[r2SCAN on PBEsol geometries] amorphous Ru60W15C25 (a-Ru60W15C25), melt-quenched (remark: some light atoms bonded to each other; a learned potential made the glass): estimated proportion of the projected density of states (PDOS) at EF due to Ru = 85 %, estimated proportion of the projected density of states (PDOS) at EF due to W = 13 %, estimated proportion of the projected density of states (PDOS) at EF due to C = 3 %